Calculated properties

Calculations on the rhodium selenide Rh3Se8 (R-3, No. 148) (r2SCAN-optimized geometry) with HSE06 + Boltzmann transport with a constant relaxation time (remark: the same calculation in r2SCAN missed its lab check on Hall coefficients for a constant mean free path; so anisotropic that a polycrystal's value can lie far from the mean) yield a normal Hall coefficient at 295 K (low field along a, negative for n-type conduction) of -0.129 ×10⁻¹⁰ m³/C, a low-field ordinary Hall coefficient R_H at 295 K for B ∥ c of -12.2 ×10⁻¹⁰ m³/C and a directionally averaged low-field Hall coefficient R_0 at T = 295 K of -4.16 ×10⁻¹⁰ m³/C. With LAK + Boltzmann transport with a constant relaxation time, we obtain for MnP-type zirconium monotelluride (r²SCAN geometry, b < c < a setting) (remark: the same calculation in r2SCAN missed its lab check on Hall coefficients for a constant mean free path) a normal Hall coefficient at 295 K (low field along a, negative for n-type conduction) of -14.3 ×10⁻¹⁰ m³/C, an ordinary low-field Hall coefficient R_H for B ∥ b at 295 K (negative for electrons) of 17.3 ×10⁻¹⁰ m³/C, a low-field ordinary Hall coefficient R_H at 295 K for B ∥ c of -13.6 ×10⁻¹⁰ m³/C and a directionally averaged low-field Hall coefficient R_0 at T = 295 K of -3.53 ×10⁻¹⁰ m³/C. Calculations on pyrite-type nickel diarsenide (r2SCAN-optimized geometry) with r2SCAN with spin–orbit coupling + Boltzmann transport with a constant mean free path (remark: the same calculation in r2SCAN missed its lab check) yield an ordinary Hall effect (OHE) coefficient at 295 K (weak field, negative for electrons) of 17.3 ×10⁻¹⁰ m³/C. Calculations on the scandium platinum silicide Sc2Pt3Si2 (Pbam, No. 55) (after r2SCAN structural relaxation, unit cell with c < a < b) with r2SCAN + Boltzmann transport with a constant relaxation time (remark: this method missed its lab check on Hall coefficients for a constant mean free path; the mean Hall coefficient's sign depends on the scattering that is assumed; so anisotropic that a polycrystal's value can lie far from the mean) yield a normal Hall coefficient at 295 K (low field along a, negative for n-type conduction) of 20.2 ×10⁻¹⁰ m³/C, an ordinary low-field Hall coefficient R_H for B ∥ b at 295 K (negative for electrons) of -10.2 ×10⁻¹⁰ m³/C, a low-field ordinary Hall coefficient R_H at 295 K for B ∥ c of -6.33 ×10⁻¹⁰ m³/C and a directionally averaged low-field Hall coefficient R_0 at T = 295 K of 1.20 ×10⁻¹⁰ m³/C. With PBEsol + Boltzmann transport with a constant relaxation time, we obtain for Ca3Ga5 (Cmcm) (r2SCAN structure, axes a < b < c) (remark: the same calculation in r2SCAN missed its lab check on Hall coefficients for a constant mean free path; so anisotropic that a polycrystal's value can lie far from the mean) a normal Hall coefficient at 295 K (low field along a, negative for n-type conduction) of 1.96 ×10⁻¹⁰ m³/C, an ordinary low-field Hall coefficient R_H for B ∥ b at 295 K (negative for electrons) of 7.18 ×10⁻¹⁰ m³/C, a low-field ordinary Hall coefficient R_H at 295 K for B ∥ c of 10.6 ×10⁻¹⁰ m³/C and a directionally averaged low-field Hall coefficient R_0 at T = 295 K of 6.58 ×10⁻¹⁰ m³/C. With PBEsol + Boltzmann transport with a constant mean free path, we obtain for Mg2Au intermetallic (Pnma, No. 62) (r2SCAN-relaxed structure, b < a < c) (remark: the same calculation in r2SCAN missed its lab check; a component's sign depends on the scattering that is assumed) a normal Hall coefficient at 295 K (low field along a, negative for n-type conduction) of 0.324 ×10⁻¹⁰ m³/C, an ordinary low-field Hall coefficient R_H for B ∥ b at 295 K (negative for electrons) of -0.375 ×10⁻¹⁰ m³/C, a low-field ordinary Hall coefficient R_H at 295 K for B ∥ c of 1.33 ×10⁻¹⁰ m³/C and a directionally averaged low-field Hall coefficient R_0 at T = 295 K of 0.426 ×10⁻¹⁰ m³/C. With HSE06 + Boltzmann transport with a constant relaxation time, we obtain for Li2PtGa intermetallic (F-43m, No. 216) (r2SCAN-optimized geometry) (remark: the same calculation in r2SCAN missed its lab check on Hall coefficients for a constant mean free path; the mean Hall coefficient's sign depends on the scattering that is assumed) an ordinary Hall effect (OHE) coefficient at 295 K (weak field, negative for electrons) of 0.618 ×10⁻¹⁰ m³/C. Calculations on LaSn2 intermetallic (Cmmm, No. 65) (geometry optimized at the r²SCAN level, axis convention a < c < b) with LAK + Boltzmann transport with a constant mean free path (remark: the same calculation in r2SCAN missed its lab check) yield a normal Hall coefficient at 295 K (low field along a, negative for n-type conduction) of 8.24 ×10⁻¹⁰ m³/C, an ordinary low-field Hall coefficient R_H for B ∥ b at 295 K (negative for electrons) of -4.12 ×10⁻¹⁰ m³/C, a low-field ordinary Hall coefficient R_H at 295 K for B ∥ c of 2.91 ×10⁻¹⁰ m³/C and a directionally averaged low-field Hall coefficient R_0 at T = 295 K of 2.34 ×10⁻¹⁰ m³/C. With r2SCAN + Boltzmann transport with a constant mean free path, we obtain for L12 Pt3Sn (Pm-3m, No. 221) (r2SCAN-optimized geometry) (remark: this method missed its lab check; the lattice has imaginary phonons at 295 K in one or more functionals; the mean Hall coefficient's sign depends on the scattering that is assumed; the bands' parts of the mean Hall coefficient nearly cancel, so unequal scattering could change even its sign) an ordinary Hall effect (OHE) coefficient at 295 K (weak field, negative for electrons) of 2.97 ×10⁻¹⁰ m³/C. With r2SCAN + Boltzmann transport with a constant relaxation time, we obtain for IrSn2 intermetallic (Fm-3m, No. 225) (r2SCAN-optimized geometry) (remark: this method missed its lab check on Hall coefficients for a constant mean free path) an ordinary Hall effect (OHE) coefficient at 295 K (weak field, negative for electrons) of 2.73 ×10⁻¹⁰ m³/C. Calculations on La2H5 (I41/amd) (r2SCAN structure) with LAK + Boltzmann transport with a constant mean free path (remark: the same calculation in r2SCAN missed its lab check; the mean Hall coefficient's sign depends on the scattering that is assumed) yield a normal Hall coefficient at 295 K (low field along a, negative for n-type conduction) of -6.44 ×10⁻¹⁰ m³/C, a low-field ordinary Hall coefficient R_H at 295 K for B ∥ c of 11.3 ×10⁻¹⁰ m³/C and a directionally averaged low-field Hall coefficient R_0 at T = 295 K of -0.520 ×10⁻¹⁰ m³/C. With PBEsol + Boltzmann transport with a constant mean free path, we obtain for C40 HfSn2 (r2SCAN-optimized geometry) (remark: the same calculation in r2SCAN missed its lab check; the mean Hall coefficient's sign depends on the scattering that is assumed) a normal Hall coefficient at 295 K (low field along a, negative for n-type conduction) of 1.06 ×10⁻¹⁰ m³/C, a low-field ordinary Hall coefficient R_H at 295 K for B ∥ c of 0.896 ×10⁻¹⁰ m³/C and a directionally averaged low-field Hall coefficient R_0 at T = 295 K of 1.00 ×10⁻¹⁰ m³/C. With r2SCAN with spin–orbit coupling + Boltzmann transport with a constant mean free path, we obtain for quicksilver (Hg) (R-3m, No. 166) (r2SCAN-optimized geometry) (remark: the same calculation in r2SCAN missed its lab check; the lattice has imaginary phonons at 295 K in one or more functionals) a normal Hall coefficient at 295 K (low field along a, negative for n-type conduction) of -0.941 ×10⁻¹⁰ m³/C, a low-field ordinary Hall coefficient R_H at 295 K for B ∥ c of -0.724 ×10⁻¹⁰ m³/C and a directionally averaged low-field Hall coefficient R_0 at T = 295 K of -0.869 ×10⁻¹⁰ m³/C. With r2SCAN with spin–orbit coupling + Boltzmann transport with a constant mean free path, we obtain for Ca3Ir4Si4 (I-43m) (r2SCAN structure) (remark: the same calculation in r2SCAN missed its lab check) an ordinary Hall effect (OHE) coefficient at 295 K (weak field, negative for electrons) of -1.26 ×10⁻¹⁰ m³/C. With PBEsol + Boltzmann transport with a constant mean free path, we obtain for Mg3In intermetallic (R-3m, No. 166) (r2SCAN-optimized geometry) (remark: the same calculation in r2SCAN missed its lab check) a normal Hall coefficient at 295 K (low field along a, negative for n-type conduction) of 0.549 ×10⁻¹⁰ m³/C, a low-field ordinary Hall coefficient R_H at 295 K for B ∥ c of -1.60 ×10⁻¹⁰ m³/C and a directionally averaged low-field Hall coefficient R_0 at T = 295 K of -0.167 ×10⁻¹⁰ m³/C. Calculations on Y2CuGe6 (Amm2) (r2SCAN structure, axes b < a < c) with PBEsol + Boltzmann transport with a constant relaxation time (remark: the same calculation in r2SCAN missed its lab check on Hall coefficients for a constant mean free path) yield a normal Hall coefficient at 295 K (low field along a, negative for n-type conduction) of 3.17 ×10⁻¹⁰ m³/C, an ordinary low-field Hall coefficient R_H for B ∥ b at 295 K (negative for electrons) of 9.29 ×10⁻¹⁰ m³/C, a low-field ordinary Hall coefficient R_H at 295 K for B ∥ c of 1.18 ×10⁻¹⁰ m³/C and a directionally averaged low-field Hall coefficient R_0 at T = 295 K of 4.55 ×10⁻¹⁰ m³/C. Calculations on D024 ZrPd3 (r2SCAN-optimized geometry) with r2SCAN + Boltzmann transport with a constant mean free path (remark: this method missed its lab check; a component's sign depends on the scattering that is assumed) yield a normal Hall coefficient at 295 K (low field along a, negative for n-type conduction) of -1.47 ×10⁻¹⁰ m³/C, a low-field ordinary Hall coefficient R_H at 295 K for B ∥ c of 17.0 ×10⁻¹⁰ m³/C and a directionally averaged low-field Hall coefficient R_0 at T = 295 K of 4.68 ×10⁻¹⁰ m³/C. Calculations on YMgGa intermetallic (P-62m, No. 189) (r2SCAN-optimized geometry) with r2SCAN with spin–orbit coupling + Boltzmann transport with a constant mean free path (remark: the same calculation in r2SCAN missed its lab check; the mean Hall coefficient's sign depends on the scattering that is assumed; so anisotropic that a polycrystal's value can lie far from the mean) yield a normal Hall coefficient at 295 K (low field along a, negative for n-type conduction) of -76.0 ×10⁻¹⁰ m³/C, a low-field ordinary Hall coefficient R_H at 295 K for B ∥ c of 93.0 ×10⁻¹⁰ m³/C and a directionally averaged low-field Hall coefficient R_0 at T = 295 K of -19.6 ×10⁻¹⁰ m³/C. Calculations on D022 Al3Ti (I4/mmm) (r2SCAN structure) with HSE06 + Boltzmann transport with a constant mean free path (remark: the same calculation in r2SCAN missed its lab check; a component's sign depends on the scattering that is assumed) yield a normal Hall coefficient at 295 K (low field along a, negative for n-type conduction) of 2.00 ×10⁻¹⁰ m³/C, a low-field ordinary Hall coefficient R_H at 295 K for B ∥ c of 2.76 ×10⁻¹⁰ m³/C and a directionally averaged low-field Hall coefficient R_0 at T = 295 K of 2.26 ×10⁻¹⁰ m³/C. With r2SCAN + Boltzmann transport with a constant mean free path, we obtain for B2 YAu (Pm-3m, No. 221) (r2SCAN-optimized geometry) (remark: this method missed its lab check; the bands' parts of the mean Hall coefficient nearly cancel, so unequal scattering could change even its sign) an ordinary Hall effect (OHE) coefficient at 295 K (weak field, negative for electrons) of 0.675 ×10⁻¹⁰ m³/C. Calculations on Y3Zn11 intermetallic (Immm, No. 71) (crystal structure from r²SCAN, cell edges a, b, c in order of increasing length) with r2SCAN with spin–orbit coupling + Boltzmann transport with a constant relaxation time (remark: the same calculation in r2SCAN missed its lab check on Hall coefficients for a constant mean free path; a component's sign depends on the scattering that is assumed) yield a normal Hall coefficient at 295 K (low field along a, negative for n-type conduction) of 1.29 ×10⁻¹⁰ m³/C, an ordinary low-field Hall coefficient R_H for B ∥ b at 295 K (negative for electrons) of -0.257 ×10⁻¹⁰ m³/C, a low-field ordinary Hall coefficient R_H at 295 K for B ∥ c of 1.78 ×10⁻¹⁰ m³/C and a directionally averaged low-field Hall coefficient R_0 at T = 295 K of 0.939 ×10⁻¹⁰ m³/C. Calculations on CrB-type vanadium monoboride (after r2SCAN structural relaxation, unit cell with c < a < b) with PBEsol + Boltzmann transport with a constant relaxation time (remark: the same calculation in r2SCAN missed its lab check on Hall coefficients for a constant mean free path) yield a normal Hall coefficient at 295 K (low field along a, negative for n-type conduction) of -6.00 ×10⁻¹⁰ m³/C, an ordinary low-field Hall coefficient R_H for B ∥ b at 295 K (negative for electrons) of -3.08 ×10⁻¹⁰ m³/C, a low-field ordinary Hall coefficient R_H at 295 K for B ∥ c of -9.08 ×10⁻¹⁰ m³/C and a directionally averaged low-field Hall coefficient R_0 at T = 295 K of -6.05 ×10⁻¹⁰ m³/C. With PBEsol + Boltzmann transport with a constant relaxation time, we obtain for CaZnSn intermetallic (P6_3mc, No. 186) (r2SCAN-optimized geometry) (remark: the same calculation in r2SCAN missed its lab check on Hall coefficients for a constant mean free path; the mean Hall coefficient's sign depends on the scattering that is assumed) a normal Hall coefficient at 295 K (low field along a, negative for n-type conduction) of 37.4 ×10⁻¹⁰ m³/C, a low-field ordinary Hall coefficient R_H at 295 K for B ∥ c of 16.7 ×10⁻¹⁰ m³/C and a directionally averaged low-field Hall coefficient R_0 at T = 295 K of 30.5 ×10⁻¹⁰ m³/C. With LAK + Boltzmann transport with a constant relaxation time, we obtain for ZrOs intermetallic (Pm-3m, No. 221) (r2SCAN-optimized geometry) (remark: the same calculation in r2SCAN missed its lab check on Hall coefficients for a constant mean free path) an ordinary Hall effect (OHE) coefficient at 295 K (weak field, negative for electrons) of 5.82 ×10⁻¹⁰ m³/C.